Computed values

compound & symmetry & functional & result \\
\hline
TbBr$_2$Cl & C2/m, No. 12 & r2SCAN+rVV10 & electron band mass 1.30 m_0 \\
intermetallic ZrTi$_7$Ni$_5$ & Imm2, No. 44 & r2SCAN meta-GGA & 4d-projected local density of states at the Fermi level per eV per zirconium atom 1.25; 3d-projected local density of states at the Fermi level per eV per titanium atom 1.30; 3d-projected local density of states at the Fermi level per eV per nickel atom 0.52 \\